First-principles data

Compound	Symmetry	System	Method	Remark	Result
Si(100)-(2×1), with one H on each dimer atom	-	etch step F2(g) → F (on a further Si) + F (on its neighbour Si), with the surface's Si-Si and Si-Si parted, and Si-Si formed (the first reaction of F2 near the Si-Si back bond of (*Si)2(*SiH)SiH), 1.18 nm² cell	rev-vdW-DF2//r2SCAN+rVV10	not checked against measurements	energy of the product relative to the separated reactants -5.81 eV
monolayer hexagonal BN (h-BN), freestanding	-	one impact of a neutral 25 eV F atom, incident along the normal, on a line that passes 0.71 Å from B at the top and 0.73 Å from N at the top, slab at 0 K	r2SCAN molecular dynamics	one trajectory, not a mean	largest depth attained by F along the inward normal from the uppermost host atom (negative above it) 0.63 Å; distance of closest approach between the projectile and any B atom 1.06 Å; distance of closest approach between the projectile and any N atom 1.23 Å; maximum B recoil energy in the slab 6.70 eV; maximum N recoil energy in the slab 9.99 eV
wurtzite AlN with Mg and Hf substituting for 25% and 25% of all cations, respectively, and successively filling neighboring (0001) planes	-	stress: 0, cell: Al24Mg12Hf12N48, polarization switching: homogeneous, path: via layered hexagonal	r2SCAN	not checked against measurements	ferroelectric switching barrier 57.4 meV per formula unit; reaction energy of polarization switching, E_final − E_initial, without dopant rearrangement 0.0 meV per formula unit; switched charge density along c divided by two (P_s) 118.6 μC cm⁻²
zinc selenide (ZnSe)	-	Zn-site Ba (Ba_Zn)	DD-RSH-CAM	-	r_min(Ba–Se), charge state q = +2 3.07 Å; off-center displacement of Ba (charge state +2) 1.17 Å; r_min(Ba–Se), charge state q = +1 2.93 Å; off-center displacement of Ba (charge state +1) 1.06 Å; r_min(Ba–Se), charge state q = 0 2.90 Å; off-center displacement of Ba (charge state 0) 1.04 Å
clean (-111) face of HfO2 in the monoclinic phase	-	surface O atom (bonded to 2 Hf, and to P of the adsorbate; 0.1 Å above the adsorbate-free surface's top heavy atom) beside reacted PCl3 (split into Cl2P (on Hf and O) and Cl (on Hf)), at a coverage of 0.76/nm²	r2SCAN on r2SCAN+rVV10 geometries	other products may be lower	ground-state Bader charge of O -1.47 e; Q_Bader of O (final state, incl. core-hole charge) -0.88 e
TiAl	P4/mmm	free-standing 1.39 nm thick (111) film, indices of the four-atom cell, 6 atomic layers	RPBE on rescaled r2SCAN geometries	not checked against measurements	E − E_bulk per atom at 0 K 0.227 eV per atom; excess energy normalized by the nominal surface area at 0 K 1.54 J m⁻²
interstitial H near the interface of amorphous Al2O3 on amorphous SiO2	-	1.5 Å into the amorphous Al2O3 from interface 1, bonded to 1 O at charge +1, bonded to 2 Al at charge -1	r2SCAN	one site in one model; the H stays a proton, with its electrons on the stack's own atoms; its depth differs with its charge; the same calculation in HSE06 missed its lab check	disproportionation energy U_eff for 2 D^q → D^(q+1) + D^(q−1), q = 0 -3.02 eV
gaseous La(NEtMe)2	-	name: bis(ethylmethylamido)lanthanum	ωB97M-V//ωB97X-D3(BJ)	not checked against measurements	IP_ad (cation rearranges during geometry optimization) 4.35 eV